CaCu5-type YCo5; DFT-r2SCAN; computed band gap: 0.00 eV
W3VS7Se [No. 6], neutral S vacancy (site 2 of 7), 24-atom cell; rVV10; density of states within about 0.4 eV of the Fermi level: 0.375 states/eV per atom
FeCo5 [No. 189], Ru dopant on a Fe site, 1 in 6; vdW-DF-cx; density of states within about 0.4 eV of the Fermi level: 1.297 states/eV per atom; spin polarisation near the Fermi level: -33.38 %; largest spin moment on one atom: 2.498 μB
PdAl [No. 198], Ge dopant on an Al site, 1 in 16; rMS-RPBEl; density of states within about 0.4 eV of the Fermi level: 0.206 states/eV per atom
HfTiMoSi6 [No. 3], neutral Hf-on-Mo antisite, 36-atom cell; BEEF-vdW; density of states within about 0.4 eV of the Fermi level: 0.296 states/eV per atom
Ag2VAsO6 [P-1], Hf substituting for V, 1 in 4; DFT-HSE06; computed widest gap near the Fermi level: 1.615 eV; computed gap between filled and empty levels: 0.866 eV; net spin moment of the cell: 1 μB; largest spin moment on one atom: 0.325 μB
B3NPAs(010) surface [No. 8], 5.9 Å film; r²SCAN+D4; electron affinity: 4.16 eV
Ag3Al5 [No. 10], neutral Al-on-Ag antisite (next to 5 Ag and 7 Al), 32-atom cell; DFT-PBEsol; density of states within about 0.4 eV of the Fermi level: 0.311 states/eV per atom
Ti3Co2Cu(110) surface [No. 123], 6.3 Å film; DFT (LDA); density of states within about 0.2 eV of the Fermi level: 1.026 states/eV per atom; largest spin moment on one atom: 0.004 μB
ordered Hf0.8Zr0.2S2 [No. 164], neutral native Zr interstitial, 60-atom cell, from the pure elements; r²SCAN+D3(BJ); formation energy: -1.55 eV
Pb2CdSnTe4(11-20) surface [No. 160], 8.9 Å film; DFT-HSE06; ionization energy: 4.97 eV
C15 TaV2 [Fd-3m], Li substituting for V, 1 in 16; DFT-r2SCAN; density of states within about 0.4 eV of the Fermi level: 1.035 states/eV per atom
HfSeTe [No. 12]; SCAN+rVV10 (remark: doubtful: the average over energy may be far from the value at the Fermi level itself, and can even change the other way); density of states within about 0.4 eV of the Fermi level: 0.120 states/eV per atom
Ba2ThCu2S5 [C2/m], (010) surface, 6.1 Å film; DFT-HSE06; ionization energy: 4.25 eV
Ir2In3(0001) surface [No. 164], 22.0 Å film; WC; density of states within about 0.2 eV of the Fermi level: 0.561 states/eV per atom
Mo2PtC(10-10) surface [No. 164], 7.5 Å film; HSE12s; computed band gap: 0.00 eV
Ta3V4Sn [P4/mmm]; DFT (LDA); density of states within about 0.4 eV of the Fermi level: 1.195 states/eV per atom
ordered Zr0.5Ti1.5CS(11-20) surface [No. 156], 6.5 Å film; DFT (LDA) (remark: doubtful: it includes the strain energy of another functional's geometry); surface energy: 2.68 J/m2
ordered Zr0.25Ti0.75O2 [No. 8]; optB88-vdW (remark: doubtful: it includes the strain energy of another functional's geometry); formation energy: -3.48 eV/atom
CaPd4Ge2 [No. 136], Au dopant on a Pd site, 1 in 16; DFT-r2SCAN; lattice constant a: 7.932 Å; lattice constant c: 3.851 Å; mean distance from the doped site to its 9 nearest neighbours: 2.789 Å; change in volume per atom: 0.747 %
VW3CN3 [P3m1], neutral W vacancy (site 1 of 3), 32-atom cell; r²SCAN+SOC; density of states within about 0.4 eV of the Fermi level: 0.368 states/eV per atom
V4In2CN [P-3m1], (10-10) surface, 10.3 Å film; DFT-PBEsol; density of states within about 0.2 eV of the Fermi level: 0.778 states/eV per atom; spin polarisation near the Fermi level: 1.61 %; largest spin moment on one atom: 0.729 μB
ordered InAs0.6Sb0.4 [No. 12], neutral Sb vacancy, 30-atom cell; DFT-PBEsol; density of states within about 0.4 eV of the Fermi level: 0.456 states/eV per atom
Pd9PtAl4 [No. 1], far pair; DFT-r2SCAN; shortest distance between the two Pt atoms: 4.407 Å